Calculated properties

4H-SiC in P63mc, Si on C's site next to vanadium (V, which isn't a vacancy) on Si's site, 4H polytype, charge +2, spin 1/2, on the hexagonal site of C and the hexagonal site of Si, about Cs symmetry, nucleus: Si with 4 C at 1.86 to 1.93 Å and 1 V at 2.64 Å, 2.64 Å from the atom with the most spin
functional: hybrid DFT (HSE06)
net spin on the atom (in its Voronoi cell): 0.013 electrons
net s spin on the atom (in its PAW sphere): 0.001 electrons
net p spin on the atom (in its PAW sphere): -0.003 electrons
net d spin on the atom (in its PAW sphere): 0.006 electrons

monoclinic ZrO2 in P21/c, Tc on Zr's site, charge 0, spin 3/2, about C1 symmetry
functional: hybrid DFT (HSE06)
net spin on all the O atoms: 0.50 electrons
net spin on all the Tc atoms: 2.45 electrons
net spin on all the Zr atoms: 0.05 electrons

NiCl2(10-14), reaction Ni(NH2)2* → Ni vacancy + Ni(NH2)2(g) at a top Ni atom (originally bonded to 5 Cl), 1.44 nm² cell
functional: HSE06-D3(BJ)//r²SCAN+rVV10
remark: not checked against measurements; another spin state is close in energy
desorption energy of the etch product: 3.82 eV

anatase TiO2(001) with a terminal hydroxyl coverage of 4.7 OH/nm², reaction O-H* + SiH(NMe2)3 → O-SiH(NMe2)2* + HNMe2 (first ligand exchange), 1.28 nm² surface cell
functional: r²SCAN+rVV10
remark: the saddle covers only a later part of the step
Bader charge of the reacting O atom at the transition state: -1.25 e
Bader charge of the reacting H atom at the transition state: 0.42 e
Bader charge of the reacting Si atom at the transition state: 3.10 e
Bader charge of the reacting N atom at the transition state: -1.23 e

bare tungsten (110) substrate, band of the in-plane vibration of H bonded to three W (mixed with the up-and-down vibration of H bonded to three W; the higher in wavenumber of 2 such; one mode per cell) at the reacting site after the step EtSH → SEt* + H* (EtSH dissociates at a bond to H), cell area 1.1 nm²
functional: rev-vdW-DF2
remark: not checked against measurements; the product may have lower forms
infrared intensity (per cell, field normal to the surface): 0.1 km/mol

bare Ge(100) slab with p(2×2) dimer buckling, S atom (bonded to H and C, and to Ge of the surface) of intact adsorbed MeSH, 0.78 nm⁻² coverage
functional: r²SCAN ΔSCF on r²SCAN+rVV10 geometries
remark: not checked against measurements; less sure, as electrons probably drifted into a level that the hole pulls down
core-level S 2p3/2 binding-energy shift (relative to S bonded to H and C in gaseous MeSH): -0.41 eV
final-state (screening) part of the S 2p3/2 shift (relative to S bonded to H and C in gaseous MeSH): -2.92 eV

P6₃mc phase of ZnO with 1.39% of its zinc atoms replaced by thallium (5.9×10²⁰ cm⁻³), periodic neutral impurities, r2SCAN lattice of the undoped host, spin-orbit coupling neglected
functional: TASK on r²SCAN geometries
remark: not checked against measurements; its carriers are neither clearly free nor bound
magnetic moment per dopant: 0.98 μB
magnetic moment on Tl: 0.27 μB
magnetic moment on Tl's neighbors: 0.46 μB

Bi atom inserted into amorphous TiN, starting positions at the largest voids, after relaxation, mean over sites
functional: DFT (r2SCAN)
remark: this method missed its lab check; a learned potential made the glass; other atoms move most in some hops; single hops understate the barrier to diffusion
barrier of the easiest single hop: 2.29 eV
solution energy at the easiest hop's saddle (against bulk Bi): 4.53 eV

cubic Y2O3 in Ia-3, Ge on Y's site next to N on O's site, charge +3, spin 1/2, on the Y site with 6 O at a mean 2.28 Å, about C1 symmetry, nucleus: O with 1 N at 1.35 Å and 3 Y at 2.42 to 2.69 Å, 1.35 Å from the atom with the most spin
functional: hybrid DFT (HSE06)
principal ¹⁷O hyperfine value (smallest in size): 16.6 MHz
principal ¹⁷O hyperfine value (middle in size): 19.8 MHz
principal ¹⁷O hyperfine value (largest in size): -107 MHz
core-polarization part of the isotropic ¹⁷O hyperfine coupling: 33.4 MHz

amorphous InGaZnO4 surface carrying 6.9 × 10¹⁴ OH/cm², band of the Ga-O stretch of OH bonded to Ga and Hf (one mode per cell) at the reacting site after the step O-H* + HfCl4 → O-HfCl3* + HCl, cell area 1.2 nm²
functional: r²SCAN+rVV10
remark: such values missed their lab check in r2SCAN+rVV10; one small patch, and a learned potential made the glass; the product may have lower forms
harmonic wavenumber: 508 cm-1
harmonic wavenumber with D in place of H: 487 cm-1

aqueous [In(C6H5N3)2(H2O)4]³⁺ ion, octahedral, singlet, ligand bound by 2 ring N, protonated at ring N ×2; ligand, in any protonation state: benzotriazole
functional: B3LYP-D4/C-PCM with no outer waters
O-H bond length of the most positive H: 0.974 Å
zero-point energy: 836.4 kJ/mol
coordination number of In: 6

Si0.5Ge0.5(100), with OH on each dimer's Si and H on its Ge, on alternate sides of the row, band of the symmetric N-C stretch of CH3 bonded to N (3 modes per cell) at the reacting site after the step O-H* + Hf(NMe2)4 → O-Hf(NMe2)3* + HNMe2, 1.2 nm² cell
functional: rev-vdW-DF2
remark: one random arrangement of the alloy; the product may have lower forms
harmonic wavenumber (intensity-weighted mean): 937 cm-1

adsorbed TiCl4 on Al-terminated Al3Ti(110) carrying 17.9 pre-adsorbed Ti per nm², surface cell area 1.4 nm²
functional: rev-vdW-DF2
remark: the surface itself rearranges; the program warned about an electronic state; it may split as it lands
shortest bond from adsorbate Ti to surface Ti: 2.71 Å
shortest bond from adsorbate Cl to surface Ti: 2.38 Å
longest Ti-Cl bond length within the adsorbate: 2.64 Å

amorphous In-Ga-Zn oxide (In:Ga:Zn = 2:1:1), O atom (bonded to 3 In; to 4 In without the defect; 3.82 Å from the defect) at interstitial H (charge +1; as a hydroxyl; nearest metals Zn at 2.6 Å, In at 2.7 Å, In at 3.0 Å, In at 3.0 Å and In at 3.0 Å)
functional: DFT (r2SCAN)
remark: such values missed their lab check; a learned potential made the glass; includes a lasting rearrangement of the glass
quadrupole coupling C_Q of ¹⁷O: 4.26 MHz
field-gradient asymmetry η: 0.76

the reaction HCOOH* → COOH* + H* on Ru(0001) precovered with 3.1 Me-amd per nm², 1.59 nm² cell, Me-amd: N,N'-dimethylacetamidinate
functional: rev-vdW-DF2
remark: this method missed its lab check on clean surfaces' barriers
activation barrier from the adsorbed reactant: 0.36 eV
reverse activation barrier from the separately adsorbed products: 1.23 eV

near-interface O vacancy in SiO2/Si(111), 5.3 Å into the amorphous SiO2 from interface 1, site bonded to 2 Si, E_F at the VBM of Si, vs. O2 molecules
functional: hybrid DFT (HSE06)
remark: one site in one model; not checked against measurements
formation energy (charge 0): 5.60 eV

OH-terminated α-Al2O3(1-102) with terminal and bridging OH densities of 4.1 and 4.1 nm⁻², respectively, surface Al atom (bonded to 4 O, and to O of the adsorbate; 0.7 Å below the adsorbate-free surface's top heavy atom) beside intact adsorbed acetic acid, 0.82 nm⁻² coverage
functional: HSE06 ΔSCF on r²SCAN+rVV10 geometries
remark: its calibration, in a metal, may not carry over; a bond of the surface opens
core-level Al 2p3/2 binding energy (from the vacuum level of the adsorbate-free surface, calibrated to one measured line): 79.69 eV

bare Ir(111) slab, surface Ir atom (bonded to 9 Ir, and to Hf of the adsorbate; 0.1 Å above the adsorbate-free surface's top heavy atom; one of 2 alike) beside intact adsorbed HfCp(NMe2)3, 0.98 nm⁻² coverage
functional: r²SCAN+rVV10
remark: partly dissociated, with a bond stretched by over 18%
shortest bond length Ir-Ir: 2.63 Å
longest bond length Ir-Ir: 2.83 Å
bond length Ir-Hf (to the adsorbate): 2.76 Å

bare β-Mo2N(001), ordered monolayer of the amine C8H19N (R-NH2 → RNH2*, R = octyl), 3.69 molecules per square nanometre, with 2 in the computational cell
functional: rev-vdW-DF2
remark: this kind of calculation missed its lab check; r2SCAN+rVV10's magnetism here may be an artefact; such tilts were far too large
mean tilt of the tails from the surface normal: 53 degrees

IrO2 (iridium oxide) in P42/mnm, S_i migration, at the energy minimum S displaces one O atom and sits on its lattice site
functional: PBEsol on rescaled r²SCAN geometries
remark: not checked against measurements
migration barrier for diffusion along [001] (without zero-point energy): 1.18 eV
migration barrier for diffusion along [001] (with zero-point energy from r2SCAN): 1.11 eV

gaseous GaH(OiPr), name: hydrido(isopropoxo)gallium
functional: binary-encounter-Bethe (BEB) theory on G0W0 levels//ωB97X-D3(BJ)
remark: this method missed its lab check
peak total electron-impact ionization cross section: 14.2 Å²

non-crystalline SiOₓ of composition x = 1.75 (Si40O70 cell), reaction Si-Si + HBr → Si-Br + H-Si of one molecule with one Si-Si bond, one 2.37 Å bond screened for low saddle-point energy, nearest neighbours 3 O plus 1 Si for the attacked Si and 3 O plus 1 Si for the leaving Si, whose remaining bonds lie 107°, 110° and 112° from this one
functional: rev-vdW-DF2 on r²SCAN+rVV10 geometries
remark: not checked against measurements; the glass is a bond-switching model
energy of the molecule beside the bond before it reacts (relative to the free gas and the empty glass): -0.07 eV

rhombohedral Bi2Te3 in R-3m, P on Bi's site
functional: DD-RSH-CAM
remark: this method missed its lab check
only stable charge: 0.00 e

CH2 adsorbed on C6H6-precovered Mo(110) with 1.7 C6H6 per nm², surface cell area 1.75 nm²
functional: optB88-vdW//rev-vdW-DF2
remark: the same calculation in rev-vdW-DF2 missed its lab check on clean surfaces; the clean surface's cell may differ in width
change in adsorption energy from the clean surface (positive if weaker): -0.04 eV